First-principles data

r2SCAN gives the lanthanum gadolinium oxide LaGdO₃ (space group Pnma) a B/G of 2.38, a speed of sound (longitudinal) of 5.45 km/s, a transverse acoustic velocity of 2.83 km/s, an average acoustic velocity of 3.17 km/s, a Θ_D of 376 K and a κ_ph,min of 0.98 W/(m K). r2SCAN predicts that the radium cerium platinum oxide Ra₂CePtO₆ (space group Fm-3m) has an avg. Bader charge (Ra) of 1.62 e, an avg. Bader charge (Ce) of 2.26 e, an avg. Bader charge (Pt) of 1.60 e and an avg. Bader charge (O) of -1.18 e. r2SCAN+rVV10 shifted to the HSE06 gap gives C₂₈H₃₂O₄S₂ (space group P-1) a calculated energy difference ΔE (absorption onset minus band gap) of 0.07 eV and a direct absorption edge (α = 10 μm⁻¹) of 1.90 eV. r2SCAN+rVV10 predicts that C15H11N3O4S (space group P21) has a n(C 2p) per atom summed over filled states of 2.8, a barycentre of the filled part of the C 2p band referenced to the valence band edge E_v of -5.12 eV, a n(H 1s) per atom summed over filled states of 0.7, a barycentre of the filled part of the H 1s band referenced to the valence band edge E_v of -6.26 eV, a n(O 2p) per atom summed over filled states of 4.6 and a barycentre of the filled part of the O 2p band referenced to the valence band edge E_v of -4.01 eV. r2SCAN predicts that LaPdAl₄ intermetallic (space group Pmma) has an absolute value of eQV_zz/h at the palladium nucleus of 41.1 MHz and a position of the highest-frequency peak in the palladium NQR spectrum of 11.2 MHz. r2SCAN gives Fr₃GeF₇ (space group P4/mbm) an avg. Bader charge (Fr) of 0.94 e, an avg. Bader charge (Ge) of 2.79 e and an avg. Bader charge (F) of -0.80 e. r2SCAN+rVV10 predicts that the cesium yttrium antimonide Cs₃YSb₂ (space group Ibam) has an electron effective mass along [100] of 0.44 m_e, a b-axis electron effective mass of 0.61 m_e and a conduction-band effective mass along c of 0.69 m_e. HSE06 gives LiBaVF6 (space group C2) a magnitude of the largest V magnetic moment within atomic spheres of 1.54 μB.